First-principles data

1. G-lanthanum pyrosilicate (P21/c): r2SCAN elastic constant (C46) -7.1 GPa
2. orthorhombic Ca3RhSi3 (Cmcm): r2SCAN elastic constant (C11) 145 GPa, elastic constant (C12) 43.1 GPa, elastic constant (C13) 51.1 GPa, elastic constant (C22) 127 GPa, elastic constant (C23) 38.3 GPa, elastic constant (C33) 130 GPa